Calculated properties

| Compound | Space group | Case | Method | Result |
|---|---|---|---|---|
| Cu₂ZrSn | P6₃/mmc | (101̄1) surface | DFT-PBEsol | WF 4.11 eV |
| Nb2Te | P4/nmm | - | optB86b-vdW | formation energy per atom -0.28 eV per atom |